First-principles data

r2SCAN with HSE06 band edges predicts that Rh on Hf's site in HfZrO4 (Cmmm) (remark: a charge may not be stable; a further charge may be stable; the carriers may be the host's own) has a highest stable charge of 3 e. hybrid DFT (HSE06) predicts that the point defect Pt_Ge in α-quartz GeO2 (remark: a charge may not be stable; the carriers may be the host's own) has a highest stable charge of 4 e. DD-RSH-CAM predicts that Ge on In's site in InAl3P4 (P-43m) (an ordered alloy) (remark: a further charge may be stable; this method missed its lab check) has a highest stable charge of 1 e and a lowest stable charge of 0.00 e. r2SCAN with HSE06 band edges predicts that the point defect Pt_La in hexagonal La2O3 (P-3m1, #164) (remark: a charge may not be stable; the carriers may be the host's own; a further charge may be stable) has a highest stable charge of 6 e. hybrid DFT (HSE06) predicts that the point defect Pd_Zn in cubic ordered Mg0.125Zn0.875Se (F-43m, #216) (an ordered alloy, on the 4b site with 4 Se neighbours at a mean 2.47 Å) has a highest stable charge of 1 e and a lowest stable charge of -1 e. hybrid DFT (HSE06) gives the point defect Ga_Cd in cubic ordered Mg0.75Cd0.25Te (P-43m, #215) (an ordered alloy) (remark: this method missed its lab check) a highest stable charge of 1 e and a lowest stable charge of -1 e. DD-RSH-CAM gives Sn on Al's site in GaAl3P4 (P-43m) (an ordered alloy) (remark: this method missed its lab check) a highest stable charge of 1 e and a lowest stable charge of 0.00 e. r2SCAN with HSE06 band edges gives the point defect P_O in tetragonal PbTiO3 (on the 2c site with 2 Ti neighbours at a mean 1.97 Å) (remark: this method missed its lab check) a highest stable charge of 7 e and a lowest stable charge of -1 e. DD-RSH-CAM gives the point defect In_Bi in orthorhombic SrBi2Ta2O9 (Cmc21, #36) (remark: a further charge may be stable) a highest stable charge of 0.00 e. hybrid DFT (HSE06) gives the point defect K_Mg in B1 MgO (remark: a charge may not be stable; a further charge may be stable; not checked against measurements) a highest stable charge of 1 e. hybrid DFT (HSE06) predicts that the point defect Ni_i in 1T-HfS2 (remark: a lower state may be missing; a further charge may be stable; this method missed its lab check) has a highest stable charge of 2 e and a lowest stable charge of 0.00 e. r2SCAN with HSE06 band edges gives Pt on Sc's site in cubic Sc2O3 (Ia-3) (on the 24d site with 6 O neighbours at a mean 2.12 Å) (remark: a charge may not be stable; the carriers may be the host's own) a highest stable charge of 3 e.